When LiHfPdTl (space group F-43m) is calculated with r²SCAN+rVV10, the calculated band gap is 0.60 eV. We ran r²SCAN on Mn2Se2S (space group C2/m) and found that its calculated band gap is 0.00 eV. When YBeSi (space group I4_1md) is calculated with r²SCAN, the calculated band gap is 0.00 eV. When Zr3N2S2Cl2 (space group P-3m1) is calculated with HSE06, the calculated band gap is 1.85 eV. When NaBa2InS4 (space group Ama2) is calculated with HSE06, the calculated band gap is 3.53 eV. We ran DD-RSH-CAM with spin-orbit coupling on MgGe2Se3 (space group P-3m1) and found that its calculated band gap is 0.74 eV. We ran PBE on Gd2Y4O9 (space group C2/m) and found that its calculated band gap is 3.49 eV. We ran PBE on ordered Hf0.5Zr0.5O2 (space group I4_1/a) and found that its calculated band gap is 4.31 eV. When CsClO4 (space group P-43m) is calculated with HSE06, the calculated band gap is 7.13 eV. When Rb2Sr4PbBi2 (space group P-3m1) is calculated with HSE06, the calculated band gap is 0.71 eV. When zircon-type TbCrO4 is calculated with PBE (remark: 4f levels left out), the calculated band gap is 0.00 eV. We ran r²SCAN+rVV10 on CuHgInI6 (space group C2) and found that its calculated band gap is 1.37 eV. When Cs2Mg(TeO3)2 (space group C2) is calculated with HSE06, the calculated band gap is 4.60 eV. When MnRuO3 (space group R-3) is calculated with HSE06, the calculated band gap is 1.15 eV. When LiBC2O6 (space group C222_1) is calculated with HSE06, the calculated band gap is 7.87 eV. We ran r²SCANh on TlCrF3 (space group I4/mcm) and found that its calculated band gap is 2.01 eV.